First-principles data

compound  symmetry  case  functional  remark  electron work function [eV]
Sc2TiB6(10-10) slab  P6/mmm  9.3 Å slab  TM  -  3.63
PtTe5  P2/m  (100) surface, 5.1 Å film  r²SCAN  doubtful  5.11
Ta5Cr(100) slab  Cmmm  9.2 Å slab  BEEF-vdW  -  4.89
HfRuGa(10-10) slab  P-62m  18.2 Å slab  r²SCAN  -  4.38